Simulation summary

Compound, Case, Theory, Remark, Result
Cr at the Σ19 (116)[1-10] symmetric tilt grain boundary in bcc Mo, one solute atom per 0.61 nm², r2SCAN, not checked against measurements, "solute segregation energy at the fracture surface, lowest-energy site of both surfaces, relative to a substitutional site in bulk Mo (negative means attraction to the surface) -1.04 eV"
Ge at the Mo(110)/TiN(111) coincidence interface with Ti-terminated TiN, "one solute atom per 0.98 nm², matched at 14:13 surface cells, rotated by 0.8°, TiN strained by 0.2% and -2.7%", r2SCAN, "not checked against measurements; an idealized interface, with no sites tried inside the TiN", free-surface segregation energy of a solute from a substitutional site in bulk Mo to the Mo fracture surface (negative if bound) -1.65 eV